Simulation summary

According to r²SCAN, Si on C's site near the interface of SiO2 on 4H-SiC(11-20) (0.3 Å into the 4H-SiC from interface 2, at a site bonded to 1 O + 3 Si) (remark: one site in one model; one charge is only metastable; includes a wider rearrangement of the stack; the same calculation in HSE06 missed its lab check) has an ε(0/-2) − E<sub>VBM</sub>, 4H-SiC of 2.91 eV.